First-principles data

Task: estimate the RPBE result for a single Pt adatom on bare ZrN(100) (unreacted with the surface) (remark: the same calculation in r2SCAN+rVV10 missed its lab check).
Answer: E$_b$ = E$_{slab}$ + E$_{atom}$ − E$_{slab}$+atom 4.38 eV

Q: What does PBEsol give for an isolated Ru adatom on clean, distorted cubic TaN(100) (not reacted with the substrate) (remark: the same calculation in r2SCAN+rVV10 missed its lab check; rests on an intact structure that is metastable against reacting with the surface; a soft, vacancy-free slab, unlike the real crystal)?
A: The E$_b$ = E$_{slab}$ + E$_{atom}$ − E$_{slab}$+atom is 5.42 eV.

Task: estimate the r2SCAN+rVV10 result for an isolated Bi atom adsorbed on the clean α-Al$_2$O$_3$(0001) surface (not reacted with the substrate) (remark: this method missed its lab check).
Answer: E$_b$ = E$_{slab}$ + E$_{atom}$ − E$_{slab}$+atom 0.89 eV

Task: estimate the r2SCAN+rVV10 result for an isolated Pd adatom on clean m-HfO$_2$($\bar{1}$11) (not reacted with the substrate) (remark: this method missed its lab check).
Answer: E$_b$ = E$_{slab}$ + E$_{atom}$ − E$_{slab}$+atom 2.38 eV

Task: estimate the r2SCAN+rVV10 result for an individual copper adatom on the surface of monolayer 1T-PtSe$_2$ (not reacted with the substrate) (remark: this method missed its lab check).
Answer: E$_b$ = E$_{slab}$ + E$_{atom}$ − E$_{slab}$+atom 2.13 eV

Q: What does r2SCAN+rVV10 give for a single Ir adatom on bare bixbyite In2O3(111) (surface reaction allowed) (remark: this method missed its lab check; it reacts with the surface, and a lower structure may well be missing)?
A: The E$_b$ = E$_{slab}$ + E$_{atom}$ − E$_{slab}$+atom is 4.43 eV.

Task: estimate the PBEsol result for a single Cu adatom on a free monolayer of MoS2, with one top S in 16 missing (not reacted with the substrate) (remark: the same calculation in r2SCAN+rVV10 missed its lab check).
Answer: E$_b$ = E$_{slab}$ + E$_{atom}$ − E$_{slab}$+atom 3.27 eV

Q: What does rev-vdW-DF2 give for a single Ru atom adsorbed on clean AlN(10$\bar{1}$0) (not reacted with the substrate) (remark: the same calculation in r2SCAN+rVV10 missed its lab check)?
A: The E$_b$ = E$_{slab}$ + E$_{atom}$ − E$_{slab}$+atom is 3.57 eV.

Q: What does RPBE give for an isolated Ir atom on W(110) with a (2×1) O superstructure (1/2 ML, triply coordinated hollow sites) (surface reaction allowed) (remark: the same calculation in r2SCAN+rVV10 missed its lab check; it reacts with the surface, and a lower structure may well be missing)?
A: The E$_b$ = E$_{slab}$ + E$_{atom}$ − E$_{slab}$+atom is 5.37 eV.

Task: estimate the PBEsol result for a single Ir adatom on Si(100)-(2×1), with one OH and one H on each dimer, and every OH on the same side of the row (surface reaction allowed) (remark: the same calculation in r2SCAN+rVV10 missed its lab check; an atom lies within the surface; it reacts with the surface, and a lower structure may well be missing).
Answer: E$_b$ = E$_{slab}$ + E$_{atom}$ − E$_{slab}$+atom 7.28 eV

Q: What does RPBE give for Fe adatom on bare TiN(111), Ti-terminated (not reacted with the substrate) (remark: the same calculation in r2SCAN+rVV10 missed its lab check; the slab's magnetism may be an artefact)?
A: The E$_b$ = E$_{slab}$ + E$_{atom}$ − E$_{slab}$+atom is 3.62 eV.

Q: What does rev-vdW-DF2 give for an individual tungsten adatom on the surface of monolayer 1T-HfS$_2$ (not reacted with the substrate) (remark: the same calculation in r2SCAN+rVV10 missed its lab check)?
A: The E$_b$ = E$_{slab}$ + E$_{atom}$ − E$_{slab}$+atom is 5.11 eV.

Task: estimate the r2SCAN+rVV10 result for a single Au adatom on graphene (unreacted with the surface) (remark: this method missed its lab check).
Answer: E$_b$ = E$_{slab}$ + E$_{atom}$ − E$_{slab}$+atom 0.50 eV

Task: estimate the HSE06+D3(BJ)//r2SCAN+rVV10 result for a single Ru adatom on α-cristobalite SiO2(101) with 4.9 NH2 per nm² (not reacted with the substrate) (remark: the same calculation in r2SCAN+rVV10 missed its lab check; may include a change of the surface itself; an atom lies within the surface; the program warned about an electronic state; the surface is metastable, as it has a lower form).
Answer: E$_b$ = E$_{slab}$ + E$_{atom}$ − E$_{slab}$+atom 1.55 eV

Q: What does r2SCAN+rVV10 give for one In atom adsorbed on bare β-Mo$_2$N-type tetragonal W$_2$N(001) (not reacted with the substrate) (remark: this method missed its lab check; the slab's magnetism may be an artefact; the surface is metastable, as it has a lower form)?
A: The E$_b$ = E$_{slab}$ + E$_{atom}$ − E$_{slab}$+atom is 3.51 eV.

Q: What does PBEsol give for a single Ti adatom on Ru(0001), with a full layer of H in fcc hollows (including any reaction with the surface) (remark: the same calculation in r2SCAN+rVV10 missed its lab check; it reacts with the surface, and a lower structure may well be missing)?
A: The E$_b$ = E$_{slab}$ + E$_{atom}$ − E$_{slab}$+atom is 5.74 eV.

Task: estimate the r2SCAN+rVV10 result for a single Sb adatom on Ti(0001) (unreacted with the surface) (remark: this method missed its lab check; the slab's magnetism may be an artefact).
Answer: E$_b$ = E$_{slab}$ + E$_{atom}$ − E$_{slab}$+atom 4.54 eV

Task: estimate the RPBE result for a single gold atom on the (100) face of copper (not reacted with the substrate) (remark: the same calculation in r2SCAN+rVV10 missed its lab check).
Answer: E$_b$ = E$_{slab}$ + E$_{atom}$ − E$_{slab}$+atom 2.66 eV

Q: What does PBEsol give for a single Mo adatom on 4H-SiC(0001), with one H on each top Si atom (surface reaction allowed) (remark: the same calculation in r2SCAN+rVV10 missed its lab check; it reacts with the surface, and a lower structure may well be missing)?
A: The E$_b$ = E$_{slab}$ + E$_{atom}$ − E$_{slab}$+atom is 2.61 eV.

Task: estimate the rev-vdW-DF2 result for an isolated Ir atom adsorbed on the clean α-MoO$_3$(010) surface (not reacted with the substrate) (remark: the same calculation in r2SCAN+rVV10 missed its lab check).
Answer: E$_b$ = E$_{slab}$ + E$_{atom}$ − E$_{slab}$+atom 4.54 eV

Task: estimate the r2SCAN+rVV10 result for a single Sb adatom on Ta(110) (unreacted with the surface) (remark: this method missed its lab check).
Answer: E$_b$ = E$_{slab}$ + E$_{atom}$ − E$_{slab}$+atom 4.73 eV

Task: estimate the RPBE result for an individual Ag adatom on the (111) face of silver (not reacted with the substrate) (remark: the same calculation in r2SCAN+rVV10 missed its lab check).
Answer: E$_b$ = E$_{slab}$ + E$_{atom}$ − E$_{slab}$+atom 1.54 eV

Q: What does r2SCAN+rVV10 give for a single Ir adatom on bare MgO(100) (unreacted with the surface) (remark: this method missed its lab check)?
A: The E$_b$ = E$_{slab}$ + E$_{atom}$ − E$_{slab}$+atom is 2.08 eV.

Q: What does RPBE give for a single Ta atom adsorbed on clean TiC(100) (not reacted with the substrate) (remark: the same calculation in r2SCAN+rVV10 missed its lab check)?
A: The E$_b$ = E$_{slab}$ + E$_{atom}$ − E$_{slab}$+atom is 5.02 eV.